We ran ωB97M-V/SMD//B3LYP-D4 on the aqueous cleavage of the Si-N bond of Si(NH2)3-NHSi(CH3)3 (a cluster model of SiCN) by water (helped by H3PO4) (3 further explicit waters, etchant at 1 mol/L, associative path) (remark: this method missed its lab check) and found that its electronic energy of the seventh transition state relative to the separated reactants (Si-N breaks) is -145.4 kJ/mol and its electronic energy of the post-reactive complex measured from the reactants at infinite separation is -208.0 kJ mol⁻¹.